First-principles data

crystal	symmetry	case	method	remark	result
diamond-cubic Ge	Fd-3m	Ga on Ge's site next to Sb on Ge's site, at the measured lattice, charge 0, atom: Ge with 1 Ga at 2.41 Å and 3 Ge at 2.44 Å, 2.4 Å from the defect	r2SCAN	-	ground-state Bader charge of Ge -0.09 e; Δq_Bader(Ge) relative to the pristine bulk -0.09 e
fluorinated m-ZrO₂(1̄11) with 18.0 F/nm²	-	ligand transfer F* + SOCl2 → Cl* + SOFCl, which hands Cl to a top Zr atom (originally bonded to 5 F and 3 O), surface unit cell of 1.33 nm²	ωB97M-V//r2SCAN+rVV10	r2SCAN+rVV10 missed its lab check on barriers; a lower path may exist; the barrier may be largely the molecule's release from another site; the products lie above the transition state; the saddle covers only part of the step; the saddle may be that of another motion; the starting site has a lower form; the surface is metastable, as it has a lower form	ΔE‡ relative to the adsorbed state 0.93 eV; relative energy of the transition state, with the separated reactants as zero 0.07 eV
hexagonal AlTi₂C	P6₃/mmc, #194	MAX phase, uniaxial tension along [101̄0], all other stress components relaxed	r2SCAN	past the first instability in r2SCAN	shortest Ti–C bond length at peak stress among bonds present in the unstrained crystal 2.09 angstrom; maximum Ti–C bond length at peak stress (bonds as defined in the unstrained crystal) 2.46 angstrom; shortest Al–Al bond length at peak stress among bonds present in the unstrained crystal 2.98 angstrom; longest Al–Al bond length at peak stress (bonds as defined in the unstrained crystal) 3.51 angstrom; shortest Ti–Al bond length at peak stress among bonds present in the unstrained crystal 2.92 angstrom; maximum Ti–Al bond length at peak stress (bonds as defined in the unstrained crystal) 2.95 angstrom
amorphous Ga-Zn oxide (Ga:Zn = 1:2)	-	Zn atom (bonded to 4 O; 3.52 Å from the defect) at an O vacancy holding two H (charge +2; as one H on metal and a hydroxyl; the missing O was bonded to 1 Ga and 3 Zn; nearest metals Ga at 1.7 Å, Zn at 2.1 Å, Zn at 2.3 Å, Zn at 2.9 Å and Ga at 3.4 Å)	HSE06 on r2SCAN geometries	such values missed their lab check; a learned potential made the glass	C_Q(⁶⁷Zn) -27.9 MHz
reaction Ni(acac)2* → Ni(CH3C(O)CC(CH3)O)(acac)* + H* on Al/Ni-terminated NiAl(110) precovered with 4.9 C2H5 per nm²	-	1.64 nm² cell, acac: acetylacetonate	harmonic transition-state theory on optB88-vdW//rev-vdW-DF2	the same calculation in rev-vdW-DF2 missed its lab check on clean surfaces' barriers; may be too fast, as any rise to the separated fragments isn't counted	log10 k_fwd (s⁻¹) at 200 °C -12.0; log10 k_fwd (s⁻¹) at 300 °C -8.2; log10 k_fwd (s⁻¹) at 400 °C -5.4; common logarithm of the reaction probability per surface collision from the gas phase at 300 °C, layer blocking not included -17.4
single Zr adatom on the Si-terminated (130) surface of C49-ZrSi₂	-	lowest-energy termination, no surface reconstruction	r2SCAN	not checked against measurements; its lowest form is Si vacancy plus Si adatom plus Zr adatom; may depend on the cell's size; uses lower magnetic states in which it wasn't relaxed; this ideal face wouldn't be stable in equilibrium	effective energy of formation at 300 °C with respect to the bulk stoichiometric crystal 1.68 eV
otherwise clean Si(001)-2×1 under −1.5% in-plane strain	-	reaction SiH3* → SiH2* + H* (decomposition of an adsorbed fragment; the group's H moves to a surface Si atom that is three or more bonds from its site, and its Si atom bonds to a surface Si atom that is two bonds from its site) at the two atoms of one dimer (Si-SiH3 and Si-H), surface cell area 2.29 nm²	transition-state theory on rev-vdW-DF2//r2SCAN+rVV10	r2SCAN+rVV10 missed its lab check on barriers; a bare dimer is flat rather than buckled in some state; a spin crossing wasn't calculated; its electronic state is in doubt	log10(k/s⁻¹) at 400 °C 3.7; log10(k/s⁻¹) at 600 °C 5.7; log10(k/s⁻¹) at 800 °C 7.0; log10(k/s⁻¹) at 1000 °C 7.9
CdTe:I (F-43m, N_I = 4.5×10²⁰ cm⁻³, 3.12% of Te sites)	-	neutral dopant repeated periodically, cell clamped at the dopant-free r2SCAN+rVV10 lattice, SO coupling ignored	r2SCAN	not checked against measurements; the sampled k-points may miss some valleys	E_F − E_CBM 0.991 eV
Ti substituting for Co at the coincidence interface of Si-terminated CoSi₂(111) with N-terminated WC-type TaN(0001)	-	Co replaced by a solute atom 0.5 Å from the interface, coverage one solute per 0.86 nm², 7 and 12 surface cells matched, relative rotation 10.9°, TaN strained -2.2% and -2.2%	r2SCAN	not checked against measurements; an idealized interface, with no sites tried inside the TaN; a lower structure may exist; the clean interface may be only metastable	segregation energy from its most stable form, off the lattice sites beside an empty Co site, in bulk CoSi2 (negative if bound) -2.91 eV
clean Mo(110) surface	-	one impact of a neutral 5 eV F atom, 0 K slab, normal-incidence trajectory whose line lies 0.87 Å from one Mo at the top and 0.84 Å from another Mo 2.1 Å under the top	r2SCAN+rVV10 on r2SCAN geometries	not checked against measurements; one trajectory, not a mean	permanent energy change from the F impact (relaxed slab with the F and any ejected species at rest, vs. untouched slab and free projectile) -5.04 eV
CuAu-I ordered InGaAs2	P-4m2	Be on Ga's site next to Si on In's site, In and Ga in alternate (001) planes (the real alloy is mostly random), charge 0, C1 symmetry	HSE06 at r2SCAN's lattice	-	Be–As separation averaged over 3 neighbours of the defect's beryllium atom (64-site supercell, single-k-point sampling) 2.318 angstrom; Si–As separation averaged over 4 neighbours of the defect's silicon atom (64-site supercell, single-k-point sampling) 2.423 angstrom
amorphous HfO₂ bearing F, in a rearranged configuration	-	recoil ejection of HfF4 from the surface, outward-normal kick to the whole HfF₄ group incl. shared ligands, 2 Hf-O and 3 F-Hf bonds to the surface, Hf 1.90 Å below the highest atom, 1.19 nm² cell, 0 K	r2SCAN molecular dynamics	not checked against measurements; a learned potential made the glass	residual outward E_trans of escaped HfF₄ (est., E_recoil = 18.44 eV) 7.01 eV
GaP	-	Ti diffusing interstitially, path: the lowest for long-range travel, charge +1	HSE06	a doubtful electronic state; not checked against measurements	lowest principal component of the activation elastic dipole tensor, transition state minus the orientation average of the ground state (positive if the crystal expands) 1.1 eV; middle principal value of the elastic dipole difference between the transition state and the orientational average of the ground state, positive for expansion 6.1 eV; largest principal value of the saddle-point elastic dipole tensor relative to the orientationally averaged ground-state dipole tensor (positive for lattice expansion) 9.2 eV
amorphous In-Ga-Zn oxide (In:Ga:Zn = 3:1:1)	-	Ga atom (bonded to 4 O; 3.54 Å from the defect) at an O vacancy holding one H (charge -1; as H on metal; the missing O was bonded to 2 In and 2 Zn; nearest metals Zn at 1.7 Å, Zn at 1.9 Å, In at 2.4 Å, Zn at 2.5 Å and Ga at 3.2 Å)	LAK on r2SCAN geometries	such values missed their lab check; a learned potential made the glass; it may ionize in a larger cell; metals trap two of the electrons, and in HSE06 such forms are almost never as stable as charge +1; includes a lasting rearrangement of the glass	⁷¹Ga NMR quadrupolar coupling parameter C_Q -22.6 MHz
cubic Y₂O₃	Ia3̄, #206	defect pair of a Ca-on-Y substitution and a Zr-on-Y substitution, charge -1, spin 1/2, on the Y site with 6 O at a mean 2.28 Å and the Y site with 6 O at a mean 2.28 Å, about C1 symmetry, nucleus: O with 1 Zr at 2.15 Å and 3 Y at 2.25 to 2.32 Å, 2.15 Å from the atom with the most spin	HSE06	-	isotropic ¹⁷O HFCC -10.8 MHz; ¹⁷O dipolar hyperfine coupling T (A∥ = a_iso + 2T) -4.52 MHz; nuclear quadrupole coupling constant of ¹⁷O -1.36 MHz; η_Q 0.69; N↑ − N↓ in the atom's Voronoi cell 0.078 electrons; local s-channel spin population (PAW-sphere projection) 0.001 electrons
cubic RuSi	Pm3̄m, #221	In-on-Ru substitution	r2SCAN	not checked against measurements; may not be converged with the cell's size	heat of solution of indium (references: bulk In and bulk Ru) 5.62 eV